Relaxed structures from a DFT study of an Al vacancy near the interface of SiO2 on the polar faces of Al0.25Ga0.75N

They can include metastable forms and reference structures, such as a clean host or a free molecule. Learned potentials proposed many of the starting structures, and made any amorphous part.

A periodic cell (Al19Ga59H6N75O73Si33, charge +1, net moment 4 μB), relaxed in HSE06:
265
Lattice="11.4786 0 0 -0.4415 11.4701 0 0.8757 -0.6175 24.9292" pbc="T T T"
N 2.305 8.826 0.446
N 8.5 7.162 0.485
N 4.628 11.052 0.594
N 9.408 4.15 0.687
N 6.244 4.887 0.746
N 3.298 5.71 0.723
N 0.165 6.436 0.709
N 5.425 7.92 0.68
N 10.767 9.547 0.842
N 1.884 0.407 0.867
N 10.382 1.131 0.925
N 7.227 1.895 0.882
N 4.134 2.693 0.945
N 1.039 3.388 0.853
N 7.789 10.308 0.863
Ga 8.033 5.396 1.244
Ga 10.298 7.701 1.227
Ga 4.096 9.282 1.196
Ga 6.797 0.072 1.333
Ga 3.745 0.847 1.286
Ga 11.159 4.691 1.335
Ga 1.924 7.024 1.261
Ga 7.222 8.489 1.285
Al 1.062 10.056 1.27
Ga 9.024 2.386 1.393
Ga 2.79 3.97 1.423
Al 5.022 6.165 1.37
Al 9.507 10.849 1.411
Al 0.6 1.65 1.452
Ga 5.907 3.168 1.489
N 8.041 5.44 3.242
N 10.279 7.717 3.213
N 7.163 8.463 3.237
N 4.112 9.211 3.201
N 1.116 9.98 3.197
N 6.782 0.073 3.324
N 3.729 0.861 3.266
N 0.635 1.643 3.32
N 8.985 2.398 3.342
N 11.175 4.687 3.285
N 5.01 6.213 3.277
N 1.976 7.007 3.253
N 9.469 10.793 3.288
N 5.91 3.201 3.406
N 2.813 3.995 3.361
Al 5.428 7.981 3.85
Ga 10.798 9.495 3.848
Ga 7.685 10.251 3.836
Ga 1.957 0.326 3.861
Ga 10.335 1.119 3.911
Ga 7.216 1.861 3.916
Ga 4.124 2.654 3.933
Ga 1.035 3.436 3.939
Ga 9.4 4.206 3.915
Al 6.325 4.973 3.911
Al 3.265 5.747 3.901
Ga 0.17 6.478 3.866
Ga 8.521 7.212 3.884
Al 2.39 8.75 3.87
Ga 4.565 11.009 3.851
N 1.932 0.344 5.817
N 7.271 2.135 5.823
N 6.327 4.998 5.815
N 3.236 5.757 5.811
N 0.191 6.454 5.846
N 8.538 7.23 5.845
N 5.42 8.025 5.777
N 2.4 8.721 5.806
N 10.809 9.505 5.805
N 7.857 10.081 5.767
N 4.306 10.926 5.784
N 10.333 1.114 5.857
N 4.114 2.662 5.884
N 1 3.447 5.876
N 9.465 4.231 5.868
Al 1.923 6.973 6.42
Ga 3.663 0.892 6.501
Ga 0.627 1.632 6.474
Ga 9.06 2.425 6.479
Ga 5.85 3.247 6.515
Ga 2.775 3.97 6.457
Al 11.2 4.709 6.452
Ga 8.091 5.454 6.518
Ga 5.004 6.249 6.504
Ga 10.316 7.743 6.458
Ga 7.164 8.441 6.521
Al 4.122 9.182 6.476
Ga 1.079 10.03 6.457
Ga 9.514 10.794 6.464
N 11.193 4.673 8.337
N 1.936 6.964 8.322
N 3.674 0.895 8.441
N 0.655 1.581 8.418
N 8.995 2.39 8.385
N 2.816 3.924 8.393
N 10.285 7.778 8.408
N 4.184 9.231 8.374
N 1.081 10.099 8.424
N 9.46 10.773 8.387
N 5.862 3.244 8.454
N 8.04 5.443 8.471
N 5.063 6.256 8.499
N 7.138 8.475 8.468
N 6.772 0.119 8.673
Ga 0.127 6.468 8.944
Ga 2.378 8.755 8.931
Ga 10.321 1.104 8.995
Ga 7.23 1.982 9.05
Al 4.115 2.686 8.964
Ga 1.037 3.396 9.044
Ga 9.433 4.179 9.027
Ga 3.277 5.69 9.04
Ga 7.713 10.245 9.012
Al 1.955 0.375 9.065
Ga 8.53 7.233 9.113
Ga 10.798 9.537 9.094
Ga 4.508 11.031 9.061
Al 6.323 4.97 9.151
Al 5.426 8.009 9.174
N 4.089 2.733 10.791
N 10.304 1.119 10.888
N 9.439 4.111 10.931
N 0.16 6.494 10.865
N 2.364 8.689 10.861
N 7.71 10.291 10.926
N 2.001 0.395 11.011
N 7.26 1.935 10.993
N 0.993 3.313 10.985
N 3.205 5.729 11.018
N 8.54 7.246 11.048
N 4.522 11.026 11.038
N 6.317 4.94 11.105
N 10.838 9.587 11.086
Al 1.877 6.956 11.196
N 5.346 8.084 11.152
Ga 6.799 0.117 11.518
Ga 3.807 1.016 11.542
Ga 11.202 4.679 11.532
Al 0.554 1.543 11.568
Al 9.035 2.379 11.568
Ga 5.816 3.095 11.6
Ga 1.188 10.057 11.599
Ga 9.447 10.838 11.578
Ga 2.746 3.9 11.659
Ga 8.166 5.411 11.672
Ga 10.339 7.742 11.748
Ga 7.222 8.54 11.694
Al 3.94 9.334 11.678
Ga 4.971 6.221 11.814
O 5.056 1.982 13.037
O 2.666 9.739 13.114
O 11.717 0.936 13.175
H 2.8 3.789 13.18
O 6.946 -0.061 13.283
O 9.329 2.138 13.251
O 11.385 5.159 13.261
H 10.542 7.858 13.266
O 8.701 5.248 13.378
O 7.531 8.927 13.451
O 4.971 6.046 13.633
O 9.085 11.045 13.718
Si 10.307 1.084 13.962
Si 7.497 10.417 14.041
Si 10.085 5.238 14.198
O 3.264 7.695 14.624
Si 5.192 2.272 14.654
Si 2.995 9.275 14.695
O 6.37 3.408 14.774
O 4.384 10.043 14.912
Si 4.127 6.357 14.972
O 3.72 2.715 15.146
O 10.168 3.996 15.218
O 2.989 5.225 15.24
O 10.085 6.549 15.178
O 10.636 1.455 15.493
O 5.599 1.01 15.557
O 6.913 10.481 15.555
O 1.153 3.231 15.694
Si 2.682 3.748 15.831
O 1.878 9.545 15.825
O 7.743 5.585 15.886
Si 5.365 10.914 15.858
Si 11.068 2.95 16.019
Si 7.112 4.074 16.067
O 5.028 6.579 16.337
Si 8.936 6.66 16.293
O 8.632 8.256 16.529
O 10.915 9.64 16.648
O 8.13 3.014 16.735
O 5.915 4.271 17.142
Si 0.96 9.385 17.171
O 4.883 10.568 17.349
O 2.972 3.788 17.395
Si 9.47 9.382 17.357
O 10.612 3.054 17.578
O 8.61 10.732 17.63
Si 5.576 5.763 17.667
O 9.451 6.162 17.743
O 1.077 7.927 17.914
Si 9.056 2.962 18.076
O 1.419 10.529 18.241
O 6.907 6.273 18.489
O 4.379 5.632 18.732
Si 3.124 4.604 18.757
Si 5.371 -0.464 18.905
O 8.865 1.581 18.865
Si 8.414 5.768 18.924
O 9.879 8.909 18.854
Si 8.469 0.031 18.956
O 1.819 5.532 18.985
O 4.491 0.885 19.119
O 8.564 4.157 19.069
O 6.899 -0.088 19.168
Si 1.377 7.058 19.276
Si 1.682 -0.381 19.765
O 3.39 3.423 19.812
O 4.447 9.722 19.788
O 2.103 1.165 19.969
O 2.602 7.801 20.018
Si 3.584 1.845 20.077
Si 9.951 9.839 20.188
O 11.191 10.861 20.2
O 8.895 6.489 20.282
O 11.568 6.893 20.267
O 8.661 10.787 20.267
Si 3.267 9.097 20.711
O 2.144 10.254 20.809
Si 10.175 7.124 21.044
O 10.025 8.713 21.325
O 4.337 1.883 21.504
O 5.81 -0.248 22.087
O 3.643 8.658 22.238
Si 5.251 1.158 22.591
O 10.097 6.457 22.554
O 5.364 4.199 23.229
O 6.152 8.629 23.165
O 11.484 4.276 23.291
O 1.567 7.302 23.253
O 6.436 1.941 23.38
O 10.206 1.913 23.391
O 8.789 4.105 23.395
O 2.765 4.69 23.355
O 7.402 6.246 23.393
O 1.559 0.868 23.506
O 4.678 6.609 23.545
Si 2.709 8.369 23.546
Ga 6.029 10.367 23.514
O 8.212 -0.572 23.606
O 8.731 8.317 23.592
O 4.142 0.632 23.738
Ga 7.026 3.716 23.714
Ga 1.204 5.563 23.675
Si 8.96 6.729 23.67
O 2.014 9.849 23.689
O 10.345 10.336 23.659
Si 10.217 3.458 23.797
Si 4.213 5.073 23.847
Si 6.155 7.225 23.832
Ga 11.291 0.586 23.868
Si 2.726 -0.068 24.035
Si 8.872 9.841 24.018
H 8.063 1.245 24.787
H 1.944 2.753 24.758
H 11.596 9.022 24.751
H 5.108 2.123 24.862

A periodic cell (Al19Ga59H6N75O73Si33, net moment 3 μB), relaxed in HSE06:
265
Lattice="11.4786 0 0 -0.4415 11.4701 0 0.8757 -0.6175 24.9292" pbc="T T T"
N 8.499 7.167 0.489
N 2.306 8.831 0.451
N 4.627 11.055 0.593
N 9.406 4.151 0.688
N 6.242 4.887 0.747
N 3.297 5.71 0.724
N 0.165 6.438 0.714
N 5.424 7.923 0.686
N 10.766 9.553 0.845
N 1.888 0.407 0.872
N 10.38 1.131 0.929
N 7.226 1.896 0.877
N 1.038 3.387 0.856
N 7.787 10.313 0.856
N 4.133 2.688 0.952
Ga 10.298 7.705 1.237
Ga 4.098 9.292 1.226
Ga 3.751 0.84 1.323
Ga 11.158 4.692 1.343
Ga 8.031 5.399 1.252
Ga 1.926 7.028 1.272
Ga 7.22 8.496 1.297
Al 1.063 10.058 1.287
Ga 6.791 0.074 1.353
Ga 9.018 2.386 1.402
Ga 2.791 3.967 1.431
Al 5.021 6.166 1.377
Al 9.5 10.849 1.422
Al 0.6 1.648 1.462
Ga 5.905 3.165 1.496
N 8.036 5.44 3.243
N 10.275 7.716 3.216
N 7.159 8.466 3.241
N 4.114 9.218 3.214
N 1.113 9.979 3.204
N 6.779 0.075 3.312
N 3.736 0.854 3.284
N 0.634 1.64 3.324
N 8.98 2.398 3.344
N 11.171 4.687 3.288
N 5.006 6.21 3.278
N 1.974 7.009 3.257
N 9.462 10.793 3.293
N 5.907 3.199 3.406
N 2.809 3.995 3.364
Ga 1.964 0.325 3.882
Ga 10.331 1.118 3.917
Ga 7.207 1.851 3.933
Ga 4.122 2.648 3.946
Ga 1.032 3.433 3.944
Ga 9.394 4.202 3.921
Al 6.319 4.969 3.918
Al 3.261 5.746 3.909
Ga 0.168 6.479 3.873
Ga 8.514 7.214 3.89
Al 5.422 7.984 3.859
Al 2.396 8.755 3.888
Ga 10.793 9.498 3.856
Ga 7.668 10.262 3.858
Ga 4.58 11.016 3.967
N 1.927 0.348 5.827
N 7.259 2.114 5.83
N 6.316 4.99 5.817
N 3.227 5.749 5.814
N 0.184 6.449 5.85
N 8.527 7.225 5.846
N 5.409 8.016 5.775
N 2.398 8.71 5.814
N 10.8 9.503 5.808
N 7.834 10.094 5.775
N 10.327 1.114 5.859
N 4.102 2.653 5.889
N 0.991 3.445 5.878
N 9.456 4.224 5.87
N 4.455 10.961 5.857
Al 1.922 6.975 6.42
Al 4.144 9.257 6.449
Ga 1.084 10.029 6.443
Ga 3.72 0.829 6.474
Ga 0.627 1.624 6.468
Ga 9.042 2.412 6.476
Ga 5.842 3.227 6.508
Ga 2.772 3.956 6.455
Al 11.191 4.703 6.451
Ga 8.078 5.449 6.514
Ga 4.995 6.252 6.499
Ga 10.304 7.741 6.452
Ga 7.147 8.453 6.508
Ga 9.494 10.793 6.458
N 11.182 4.666 8.337
N 1.925 6.953 8.328
N 3.66 0.888 8.439
N 0.64 1.578 8.415
N 8.986 2.387 8.384
N 2.805 3.916 8.393
N 10.272 7.768 8.402
N 4.173 9.217 8.37
N 1.067 10.089 8.416
N 9.449 10.768 8.383
N 5.851 3.238 8.451
N 8.03 5.436 8.47
N 5.054 6.247 8.498
N 7.128 8.467 8.461
N 6.763 0.113 8.63
Al 4.105 2.672 8.948
Ga 0.115 6.461 8.935
Ga 2.377 8.752 8.909
Al 1.945 0.367 9.035
Ga 10.309 1.1 8.983
Ga 7.214 1.961 9.024
Ga 1.028 3.389 9.036
Ga 9.42 4.172 9.023
Ga 3.272 5.679 9.031
Ga 7.687 10.248 8.985
Ga 4.515 11.024 9.007
Al 6.312 4.96 9.143
Ga 8.515 7.228 9.102
Ga 10.784 9.53 9.071
Al 5.413 8.005 9.157
N 4.079 2.722 10.785
N 2.352 8.683 10.848
N 10.293 1.113 10.881
N 9.43 4.105 10.932
N 0.148 6.485 10.858
N 7.696 10.282 10.909
N 1.976 0.381 10.989
N 7.252 1.925 10.975
N 0.986 3.307 10.981
N 3.198 5.72 11.017
N 8.529 7.238 11.041
N 4.513 11.014 11.016
N 6.308 4.932 11.103
N 5.337 8.076 11.145
N 10.821 9.575 11.069
Al 1.869 6.949 11.167
Ga 6.785 0.109 11.495
Ga 3.783 0.987 11.467
Ga 11.194 4.672 11.523
Ga 9.43 10.828 11.543
Al 0.542 1.537 11.552
Al 9.02 2.369 11.555
Ga 5.812 3.083 11.591
Ga 1.168 10.043 11.554
Ga 2.741 3.889 11.653
Ga 8.157 5.405 11.667
Ga 10.326 7.734 11.733
Ga 7.212 8.536 11.679
Al 3.932 9.327 11.66
Ga 4.965 6.216 11.803
O 5.092 2.017 13.045
O 2.688 9.706 13.111
O 11.713 0.948 13.168
O 9.317 2.139 13.244
H 2.791 3.781 13.177
O 6.937 -0.072 13.265
O 11.382 5.153 13.256
H 10.532 7.85 13.252
O 8.698 5.26 13.38
O 7.531 8.922 13.441
O 4.972 6.065 13.63
O 9.081 11.046 13.713
Si 10.3 1.085 13.947
Si 7.496 10.415 14.021
Si 10.085 5.242 14.191
Si 5.217 2.29 14.653
O 3.286 7.706 14.691
Si 3.006 9.283 14.698
O 6.385 3.434 14.797
O 4.375 10.079 14.929
Si 4.144 6.357 14.98
O 3.741 2.716 15.161
O 10.174 4.003 15.22
O 3.003 5.225 15.24
O 10.094 6.551 15.18
O 10.635 1.459 15.48
O 6.922 10.481 15.542
O 5.635 1.032 15.563
O 1.165 3.228 15.686
Si 2.695 3.748 15.826
O 1.871 9.56 15.817
O 7.759 5.586 15.91
Si 5.383 10.932 15.857
Si 11.078 2.949 16.006
Si 7.132 4.074 16.091
O 5.057 6.555 16.345
Si 8.952 6.664 16.299
O 8.639 8.258 16.534
O 8.153 3.008 16.746
O 10.913 9.656 16.655
O 5.947 4.258 17.183
Si 0.962 9.397 17.165
O 2.974 3.799 17.394
Si 9.468 9.389 17.362
O 4.922 10.583 17.356
O 10.637 3.05 17.572
O 8.599 10.734 17.64
Si 5.597 5.755 17.684
O 9.472 6.175 17.752
O 1.077 7.94 17.913
Si 9.086 2.962 18.08
O 1.426 10.54 18.237
O 6.925 6.274 18.507
O 4.391 5.634 18.741
Si 3.13 4.612 18.756
Si 5.385 -0.45 18.91
O 8.899 1.584 18.877
Si 8.437 5.772 18.931
O 9.88 8.915 18.857
Si 8.477 0.04 18.97
O 1.829 5.546 18.98
O 4.488 0.891 19.11
O 8.597 4.161 19.07
O 6.905 -0.051 19.192
Si 1.385 7.071 19.275
Si 1.69 -0.374 19.762
O 3.39 3.429 19.811
O 4.459 9.733 19.789
O 2.106 1.173 19.967
O 2.614 7.816 20.007
Si 3.588 1.851 20.076
Si 9.959 9.842 20.192
O 11.199 10.865 20.194
O 8.914 6.491 20.289
O 11.582 6.9 20.272
O 8.668 10.787 20.276
Si 3.279 9.106 20.714
O 2.155 10.263 20.803
Si 10.191 7.127 21.057
O 10.043 8.717 21.328
O 4.351 1.887 21.494
O 5.801 -0.254 22.099
O 3.646 8.655 22.236
Si 5.253 1.159 22.595
O 10.103 6.462 22.563
O 5.364 4.201 23.231
O 6.153 8.631 23.167
O 11.483 4.286 23.292
O 1.573 7.307 23.254
O 6.442 1.944 23.371
O 10.219 1.919 23.384
O 8.789 4.102 23.391
O 2.767 4.697 23.351
O 7.404 6.253 23.399
O 1.559 0.867 23.51
O 4.681 6.611 23.549
Ga 6.026 10.368 23.534
O 8.211 -0.571 23.588
O 8.736 8.324 23.583
Si 2.716 8.373 23.556
O 10.342 10.343 23.648
O 4.136 0.654 23.733
Ga 7.025 3.718 23.725
Ga 1.207 5.568 23.689
Si 8.96 6.738 23.679
O 2.027 9.858 23.68
Si 10.218 3.462 23.801
Si 6.155 7.231 23.843
Ga 11.292 0.589 23.88
Si 4.214 5.076 23.853
Si 2.731 -0.061 24.044
Si 8.87 9.848 24.017
H 8.062 1.245 24.782
H 1.942 2.751 24.762
H 11.596 9.028 24.755
H 5.096 2.107 24.869

A periodic cell (Al19Ga59H6N75O73Si33, net moment 1 μB), relaxed in HSE06:
265
Lattice="11.4786 0 0 -0.4415 11.4701 0 0.8757 -0.6175 24.9292" pbc="T T T"
N 8.499 7.167 0.488
N 2.306 8.831 0.451
N 4.627 11.055 0.593
N 9.407 4.152 0.688
N 6.242 4.887 0.747
N 3.297 5.71 0.725
N 0.166 6.438 0.715
N 5.424 7.923 0.686
N 10.767 9.553 0.845
N 1.888 0.407 0.871
N 10.38 1.132 0.929
N 7.226 1.895 0.878
N 1.038 3.387 0.857
N 7.787 10.313 0.857
N 4.133 2.688 0.952
Ga 10.298 7.706 1.237
Ga 4.099 9.293 1.228
Ga 3.751 0.84 1.326
Ga 11.159 4.692 1.344
Ga 8.031 5.399 1.252
Ga 1.926 7.029 1.273
Ga 7.22 8.496 1.296
Al 1.064 10.058 1.288
Ga 6.79 0.074 1.356
Ga 9.018 2.387 1.402
Ga 2.791 3.967 1.432
Al 5.021 6.167 1.378
Al 9.501 10.85 1.421
Al 0.601 1.648 1.462
Ga 5.905 3.166 1.496
N 8.036 5.441 3.244
N 10.276 7.718 3.217
N 7.16 8.466 3.24
N 4.113 9.217 3.213
N 1.114 9.98 3.205
N 6.778 0.075 3.314
N 3.736 0.856 3.284
N 0.633 1.642 3.325
N 8.981 2.399 3.344
N 11.171 4.688 3.288
N 5.007 6.211 3.278
N 1.974 7.009 3.258
N 9.464 10.793 3.292
N 5.908 3.2 3.407
N 2.809 3.995 3.365
Ga 1.966 0.327 3.885
Ga 10.332 1.119 3.917
Ga 7.207 1.85 3.927
Ga 4.122 2.647 3.947
Ga 1.033 3.434 3.945
Ga 9.394 4.204 3.92
Al 6.318 4.97 3.917
Al 3.261 5.746 3.909
Ga 0.169 6.48 3.874
Ga 8.514 7.215 3.89
Al 5.421 7.986 3.858
Al 2.397 8.756 3.889
Ga 10.795 9.499 3.856
Ga 7.669 10.262 3.851
Ga 4.575 11.015 3.987
N 1.923 0.35 5.828
N 7.265 2.132 5.827
N 6.316 4.993 5.818
N 3.226 5.749 5.815
N 8.528 7.227 5.847
N 5.408 8.018 5.775
N 2.395 8.707 5.815
N 10.802 9.503 5.808
N 7.848 10.085 5.77
N 10.326 1.116 5.86
N 4.102 2.652 5.89
N 0.99 3.446 5.878
N 9.457 4.228 5.871
N 0.184 6.45 5.851
N 4.473 10.965 5.865
Al 1.923 6.976 6.421
Al 4.143 9.273 6.441
Ga 1.088 10.03 6.441
Ga 3.73 0.814 6.466
Ga 0.629 1.625 6.469
Ga 9.05 2.419 6.478
Ga 5.837 3.233 6.508
Ga 2.772 3.955 6.454
Al 11.193 4.706 6.452
Ga 8.078 5.452 6.515
Ga 4.992 6.256 6.498
Ga 10.306 7.742 6.452
Ga 7.144 8.45 6.509
Ga 9.504 10.795 6.46
N 11.183 4.668 8.338
N 1.925 6.954 8.33
N 3.662 0.889 8.438
N 0.641 1.58 8.417
N 8.988 2.389 8.386
N 2.806 3.918 8.394
N 10.273 7.771 8.404
N 4.174 9.22 8.37
N 1.069 10.091 8.417
N 9.451 10.77 8.385
N 5.853 3.24 8.452
N 8.031 5.438 8.471
N 5.055 6.249 8.498
N 7.13 8.47 8.463
N 6.77 0.118 8.661
Al 4.105 2.671 8.947
Ga 0.116 6.463 8.936
Ga 2.379 8.753 8.909
Al 1.948 0.369 9.035
Ga 10.312 1.102 8.986
Ga 7.218 1.975 9.035
Ga 1.03 3.391 9.036
Ga 9.423 4.175 9.024
Ga 3.272 5.681 9.031
Ga 7.697 10.243 8.995
Ga 4.509 11.024 9.009
Al 6.312 4.964 9.144
Ga 8.516 7.23 9.103
Ga 10.789 9.531 9.072
Al 5.413 8.008 9.157
N 4.081 2.725 10.784
N 2.354 8.686 10.849
N 10.294 1.116 10.884
N 9.432 4.107 10.932
N 0.149 6.488 10.86
N 7.698 10.284 10.916
N 1.98 0.384 10.991
N 7.254 1.929 10.983
N 0.987 3.309 10.982
N 3.199 5.722 11.017
N 8.53 7.24 11.043
N 4.516 11.018 11.018
N 6.31 4.934 11.104
N 5.339 8.078 11.147
N 10.823 9.578 11.071
Al 1.87 6.952 11.166
Ga 6.785 0.112 11.501
Ga 3.787 0.993 11.476
Ga 11.197 4.675 11.523
Ga 9.434 10.831 11.549
Al 0.545 1.539 11.554
Al 9.024 2.373 11.559
Ga 5.811 3.086 11.592
Ga 1.171 10.046 11.556
Ga 2.742 3.892 11.652
Ga 8.158 5.406 11.668
Ga 10.328 7.737 11.735
Ga 7.213 8.536 11.682
Al 3.934 9.33 11.66
Ga 4.965 6.218 11.803
O 5.085 2.009 13.042
O 2.688 9.715 13.111
O 11.715 0.948 13.169
O 9.32 2.14 13.247
H 2.794 3.783 13.175
O 6.941 -0.068 13.271
O 11.383 5.149 13.258
H 10.531 7.854 13.254
O 8.698 5.256 13.38
O 7.531 8.924 13.444
O 4.973 6.058 13.63
O 9.084 11.046 13.715
Si 10.302 1.085 13.95
Si 7.498 10.416 14.025
Si 10.085 5.238 14.192
Si 5.211 2.284 14.651
O 3.279 7.7 14.672
Si 3.007 9.278 14.694
O 6.382 3.425 14.793
O 4.384 10.061 14.926
Si 4.141 6.356 14.976
O 3.736 2.714 15.156
O 10.171 4.001 15.222
O 3 5.224 15.242
O 10.093 6.548 15.179
O 10.636 1.457 15.483
O 6.924 10.484 15.546
O 5.622 1.024 15.56
O 1.162 3.228 15.688
Si 2.692 3.746 15.826
O 1.877 9.555 15.817
O 7.755 5.585 15.904
Si 5.381 10.926 15.856
Si 11.075 2.948 16.009
Si 7.128 4.073 16.085
O 5.051 6.561 16.342
Si 8.949 6.662 16.297
O 8.64 8.257 16.532
O 8.148 3.01 16.744
O 10.917 9.651 16.652
O 5.939 4.261 17.173
Si 0.965 9.393 17.164
O 2.974 3.792 17.393
Si 9.472 9.387 17.359
O 4.914 10.577 17.353
O 10.631 3.048 17.575
O 8.607 10.733 17.637
Si 5.592 5.757 17.678
O 9.467 6.17 17.749
O 1.079 7.936 17.913
Si 9.078 2.961 18.08
O 1.429 10.537 18.235
O 6.921 6.273 18.502
O 4.388 5.633 18.736
Si 3.129 4.608 18.754
Si 5.383 -0.457 18.909
O 8.886 1.583 18.874
Si 8.431 5.771 18.93
O 9.882 8.912 18.855
Si 8.477 0.035 18.967
O 1.827 5.54 18.978
O 4.494 0.889 19.11
O 8.59 4.16 19.07
O 6.907 -0.071 19.187
Si 1.384 7.066 19.275
Si 1.691 -0.377 19.761
O 3.392 3.426 19.809
O 4.455 9.728 19.788
O 2.111 1.169 19.965
O 2.612 7.809 20.009
Si 3.592 1.849 20.075
Si 9.961 9.84 20.19
O 11.199 10.865 20.188
O 8.91 6.492 20.286
O 11.578 6.895 20.269
O 8.67 10.787 20.273
Si 3.276 9.1 20.715
O 2.151 10.256 20.802
Si 10.189 7.125 21.055
O 10.046 8.716 21.325
O 4.355 1.886 21.493
O 5.801 -0.256 22.1
O 3.645 8.652 22.237
Si 5.254 1.158 22.595
O 10.1 6.461 22.56
O 5.363 4.199 23.232
O 6.154 8.631 23.167
O 11.483 4.287 23.292
O 1.571 7.308 23.255
O 6.444 1.944 23.371
O 10.219 1.92 23.384
O 8.789 4.101 23.391
O 2.766 4.698 23.351
O 7.404 6.253 23.398
O 1.56 0.867 23.51
O 4.681 6.61 23.549
Ga 6.026 10.368 23.535
O 8.211 -0.57 23.588
O 8.738 8.325 23.582
Si 2.715 8.373 23.557
O 10.343 10.344 23.649
O 4.135 0.656 23.733
Ga 7.025 3.718 23.726
Ga 1.207 5.568 23.689
Si 8.96 6.738 23.679
O 2.029 9.859 23.679
Si 10.218 3.462 23.801
Si 6.155 7.231 23.843
Ga 11.293 0.59 23.88
Si 4.214 5.075 23.854
Si 2.732 -0.061 24.044
Si 8.87 9.849 24.017
H 8.061 1.243 24.784
H 1.943 2.751 24.763
H 11.597 9.028 24.755
H 5.096 2.105 24.869
